First-principles data

We ran HSE06 + spin-orbit coupling on electrons as charge carriers in Ag2CdSeSiTe3 (Cm, monoclinic) and found that its Seebeck coefficient at 600 K (doping 1e+18 per cm³) is -332 μV/K, its Seebeck coefficient at 600 K (doping 1e+19 per cm³) is -162 μV/K and its Seebeck coefficient at 600 K (doping 1e+20 per cm³) is -87 μV/K.
We ran r2SCAN + spin-orbit coupling on electrons as charge carriers in Bi2(SO4)3 (bismuth(III) sulfate) (C2/c, monoclinic) (remark: The electrons are so heavy that they may hop rather than move in bands, which the calculation assumes) and found that its Seebeck coefficient at 600 K (doping 1e+18 per cm³) is -769 μV/K, its Seebeck coefficient at 600 K (doping 1e+19 per cm³) is -571 μV/K, its Seebeck coefficient at 600 K (doping 1e+20 per cm³) is -373 μV/K and its Seebeck coefficient at 600 K (doping 1e+21 per cm³) is -177 μV/K.